Pb$_5$HgS$_3$Te$_3$ (space group P3m1, no. 156) by TM => E$_{onset}$ (α = 10 μm⁻¹) 1.013 eV, reflectance R at λ = 589 nm 57.12 %, real refractive index (589 nm) 5.279, k (589 nm) 3.134, real refractive index (193 nm) 1.235, k (193 nm) 1.844